Simulation summary

r2SCAN gives CuRhZr$_{4}$ (space group Cmmm) an elastic constant (C44) of 59.8 GPa, an elastic constant (C55) of 63.5 GPa and an elastic constant (C66) of 64.3 GPa.
r2SCAN predicts that Cu$_{2}$Pd$_{5}$Mg (space group I4/mmm) has a reflectance (450 nm) of 54 %, a reflectance (550 nm) of 60 %, a reflectance (633 nm) of 64 % and a reflectance (650 nm) of 65 %.
r2SCAN gives YCsTe$_{3}$O$_{8}$ (space group R$\bar{3}$) an electron effective mass of 3.80 m_e.
r2SCAN predicts that PtCoLa$_{2}$ (space group Amm2) has a sizes of spin moments (with spin-orbit coupling, Co) of 1.38 μB.
r2SCAN+rVV10 gives C$_{32}$H$_{20}$Cu$_{2}$Mo$_{4}$N$_{4}$O$_{17}$ (space group P$\bar{1}$) an elastic constant (C44) of 14.7 GPa, an elastic constant (C55) of 7.8 GPa, an elastic constant (C66) of 11.4 GPa, an elastic constant (C14) of 0.7 GPa, an elastic constant (C15) of 1.5 GPa and an elastic constant (C16) of -5.6 GPa.
r2SCAN+rVV10 shifted to the HSE06 gap gives Al$_{4}$InSb$_{5}$ (space group Imm2) a theoretical onset above band gap of 0.41 eV, an onset of direct absorption at 10 per μm of 2.55 eV, a direct absorption at 589 nm of 1.9 per μm and an efficiency of an ideal solar cell 0.5 μm thick by direct absorption of 17.7 %.
r2SCAN+rVV10 predicts that Y$_{10}$Sb$_{3}$Te$_{3}$ (space group P$\bar{6}$2m) has an electrons per atom (filled shells, Te 5s) of 1.6, a band centre from the Fermi level (filled shells, Te 5s) of -12.84 eV, an electrons per atom (filled shells, Te 5p) of 4.3 and a band centre from the Fermi level (filled shells, Te 5p) of -4.65 eV.
r2SCAN gives RaGeO$_{3}$ (space group P2$_{1}$2$_{1}$2$_{1}$) a nearest neighbours (Ge–O) of 1.72 Å and a nearest neighbours (Ra–O) of 2.73 Å.
r2SCAN+U gives CoSr$_{2}$O$_{4}$ (space group Cmce) a field gradient Vzz (Sr) of -1.18 ×10²¹ V/m², a field gradient's asymmetry (Sr) of 0.00, a quadrupole coupling size (Sr) of 8.73 MHz, a highest NQR line (Sr) of 1.46 MHz, a field gradient Vzz (Co) of 9.51 ×10²¹ V/m² and a field gradient's asymmetry (Co) of 0.35.
r2SCAN gives CuCo$_{6}$P$_{4}$ (space group P$\bar{6}$m2) a magnetic moment of 0.00 μB/atom.
r2SCAN shifted to the HSE06 gap+SOC predicts that Rb4NaI5 (space group R-3m) has a refractive index at long wavelengths of 1.73, an electronic permittivity of 2.99, a refractive index at 589 nm of 1.77, a birefringence at long wavelengths of 0.004, a birefringence at 589 nm of 0.005 and a Abbe number of 26.
r2SCAN gives HgEr (space group Pm$\bar{3}$m) a nearest neighbours (Er–Hg) of 3.17 Å.